Simulation summary

Calculations on an In atom (bonded to 6 O; 2.76 Å from the defect) at interstitial H (charge -1; as H on metal; nearest metals In at 1.8 Å, In at 2.1 Å, In at 2.8 Å, In at 2.8 Å and In at 2.8 Å) in In-Ga-Zn oxide (amorphous, 10:1:1 metal atomic ratio) with r²SCAN (remark: such values missed their lab check, which had only other elements; a learned potential made the glass; usually not the lowest form at this charge) yield a ¹¹⁵In NQCC (C_Q) of 165 MHz and a quadrupole asymmetry parameter η of 0.88.